DFT results

compound; symmetry; system; functional; remark; result
gaseous Te(NHMe)(NEtMe); -; name: (ethylmethylamido)(methylamido)tellurium; ωB97M-V without VV10//ωB97X-D3(BJ); not checked against measurements; rotationally averaged electronic polarisability in the static limit 16.1 Å^3
Ar segregated at the Σ5 (310)[001] symmetric tilt grain boundary in bcc Mo; -; solute on the most highly compressed Mo site, 0.78 nm² of boundary per solute atom; r2SCAN; this method missed its lab check; segregation energy ΔE_seg from a bulk Mo substitutional site (negative if bound) -0.30 eV
N dangling bond (backed by two Si) with added H near the interface of SiO2 on Si3N4 (model 2); -; d_int = 1.6 Å (in a-Si3N4, from interface #2); HSE06; "one site in one model; a lower structure may be missing; not checked against measurements"; "energy required to remove the H atom to a free neutral atom at fixed defect charge 0 4.92 eV; dissociation energy for release of a free H atom, EF = E_VBM of a-Si3N4 4.92 eV; hydrogen binding energy (positive when bound, relative to the free atom) for a midgap Fermi level in amorphous Si3N4 3.80 eV; binding energy with respect to atomic H (positive = exothermic binding) at EF = EC of amorphous Si3N4 1.58 eV"
fluorinated monoclinic HfO2(-111) surface (18.3 F/nm²); -; "surface Hf atom (bonded to 4 F and 4 O; 2.2 Å below the adsorbate-free surface's top heavy atom) beside intact adsorbed AsH3, adsorbate coverage of 0.76 per nm²"; HSE06 ΔSCF on r2SCAN+rVV10 geometries; "its lab check passed, but had no case like this; the surface is metastable, as it has a lower form; its calibration, in a metal, may not carry over; a bond of the surface opens; less sure for a transition metal in a compound"; Hf 4f7/2 core-level binding energy (CLBE, from the surface's pre-adsorption vacuum level, aligned to one measured peak) 24.92 eV
O-vacancy–F complex near the interface of SiO2 on Si0.5Ge0.5(001) at its own relaxed lattice constant; -; d_int = 0.0 Å (in a-SiO2, from interface #1); HSE06; "one site in one model; not checked against measurements"; "binding energy relative to an isolated F atom (positive if bound) with the Fermi level at the valence band maximum of Si0.5Ge0.5 4.17 eV; fluorine binding energy referenced to the isolated atom (Fermi energy at the center of the Si0.5Ge0.5 bandgap, positive if favorable) 3.71 eV"
BHOC(CH3)(CHC(CH3)(O))* → BOC(CH3)(CHC(CH3)(O))* + H* on Ir(100); -; -; harmonic transition-state theory on optB88-vdW//rev-vdW-DF2; "the same calculation in rev-vdW-DF2 missed its lab check on barriers; the saddle is mainly another motion than the bond's breaking"; "decadic logarithm of the forward rate coefficient in s⁻¹ at 200 °C 12.1; decadic logarithm of the forward rate coefficient in s⁻¹ at 300 °C 12.2; decadic logarithm of the forward rate coefficient in s⁻¹ at 400 °C 12.3; log10 of the reverse reaction rate per site in s⁻¹ at unit coverages and 300 °C 4.2"
amorphous In-Ga-Zn oxide (In:Ga:Zn = 1:1:4); -; "O atom (bonded to 1 In, 1 Ga and 1 Zn; 2.70 Å from the defect) at an O vacancy holding two H (charge 0; as two H on metals; the missing O was bonded to 1 In, 1 Ga and 2 Zn; nearest metals Ga at 1.8 Å, Zn at 2.1 Å, In at 2.4 Å, Zn at 2.6 Å and Ga at 3.3 Å)"; LAK on r2SCAN geometries; "such values missed their lab check; a learned potential made the glass"; ¹⁷O QCC (C_Q) 3.76 MHz
tetragonal SrTiO3; I4/mcm; Os on Ti's site, charge 0, spin 1, about C1 symmetry, nucleus: O with 1 Ti at 1.93 Å, 1 Os at 1.99 Å and 3 Sr at 2.67 to 2.81 Å, 1.99 Å from the atom with the most spin; r2SCAN on HSE06 geometries; "some of the distortion may be the host's own; in a test radical the isotropic part was over 25% off the all-electron value"; "¹⁷O A_iso -3.19 MHz; uniaxial hyperfine constant b of the oxygen-17 nucleus (A∥ = a + 2b) -3.51 MHz"
the aqueous cleavage of the Si-N bond of SiF3-NHSi(CH3)3 (a cluster model of SiCN) by OH⁻; -; 3 further explicit waters, etchant at 1 mol/L, associative path; PBE0-D3(BJ)/SMD//B3LYP-D4; "this method missed its lab check; another path, with a much lower barrier, may be taken instead; ωB97M-V's Si-N barriers are far below those from measured etch rates"; "maximum Gibbs energy rise from the reactants or any minimum to a later transition state at 25 °C 42.2 kJ mol⁻¹; log₁₀(k_TST/s⁻¹) per bond (25 °C, [etchant] = 1 M) 5.4"
anatase (TiO2); -; vanadium substitutional on Ti, total magnetization (μB): 0 for q = +1, 1 for q = 0; DD-r2SCAN; such values missed their lab check; "vertical transition energy for radiative electron capture, initial charge state +1 0.66 eV; vertical defect-to-conduction-band transition energy, initial charge 0 2.69 eV"
InN; P6_3mc; hexagonal wurtzite, shear plane (0001), shear direction [1-100], cell otherwise free to deform; r2SCAN; -; "In-N bond length (most elongated bond of this type) under a shear strain of 0% 2.171 angstrom; In-N bond length (most elongated bond of this type) under a shear strain of 1.4% 2.171 angstrom; In-N bond length (most elongated bond of this type) under a shear strain of 3.5% 2.171 angstrom; In-N bond length (most elongated bond of this type) under a shear strain of 7% 2.173 angstrom; In-N bond length (most elongated bond of this type) under a shear strain of 10.5% 2.176 angstrom; In-N bond length (most elongated bond of this type) under a shear strain of 14% 2.181 angstrom"
BN; F-43m; Fe on B's site, net spin 5 μB at charge 0 and 4 μB at charge -1; DD-r2SCAN; -; "ε(0/-) − Ev 3.74 eV; Ec − ε(0/-) 2.94 eV"
amorphous In-Ga mixed oxide with a molar In-to-Ga ratio of 1:2; -; "Ga atom (bonded to 5 O; to 4 O without the defect; 3.84 Å from the defect) at interstitial H (charge -1; as a hydroxyl; nearest metals Ga at 2.4 Å, In at 2.8 Å, Ga at 2.9 Å, Ga at 3.1 Å and Ga at 3.4 Å)"; r2SCAN; "such values missed their lab check; a learned potential made the glass; metals trap two of the electrons, and in HSE06 such forms are almost never as stable as charge +1"; "⁷¹Ga quadrupolar coupling constant C_Q -27.2 MHz; asymmetry parameter of the nuclear quadrupole interaction 0.74"
Ru; P63/mmc; Os migration by the vacancy mechanism, on Ru's site, paired with a vacancy of Ru; r2SCAN; -; "Bader charge on Os in the most stable configuration -0.13 e; local magnetic moment on Os in the most stable configuration 0 μ_B; relaxation volume in the lowest-energy state -3.7 Å^3; minimum Os-Ru distance in the ground state 2.63 angstrom"
substitutional Ga on the Ru site in amorphous Ru37Ta37N26; -; site-averaged; r2SCAN; "not checked against measurements; a learned potential made the glass; some hops end in hardly any well; some hops differ from the host atom's; only 1 site gave a value; sites were chosen for an easy hop of the host's atom"; vacancy-hop activation energy relative to Ru self-diffusion (migration barrier difference minus binding energy) -0.73 eV
gas-phase dissociative ionization e⁻ + GaCl2(hmds) → GaCl(hmds)⁺ + Cl + 2 e⁻; -; hmds: bis(trimethylsilyl)amido; ωB97M-V//ωB97X-D3(BJ); not checked against measurements; thermodynamic threshold (T = 0 K) 10.78 eV